| formula | symmetry | system | functional | remark | result |
|---|---|---|---|---|---|
| Pb3ZrTi2O9 | P4mm, tetragonal | - | GGA-PBEsol | - | electron effective mass m* 0.80 mₑ |
| Zn5S2Se2Te | I-4m2, tetragonal | uniaxial strain ε = +3% along [001] | SCAN | - | calculated smallest valence-to-conduction band gap at the same k-point 1.468 eV |
| α-GeTe | - | uniaxial strain ε = +2.4% along [0001] | PET-MAD-S 1.6 (machine-learned potential) | - | frequency of the lowest Γ-point optical mode (negative values denote imaginary frequencies) 118.9 cm^-1 |
| MgSiP2 | Pna21, orthorhombic | - | GGA-PBE | doubtful | electron effective mass m* 0.56 mₑ |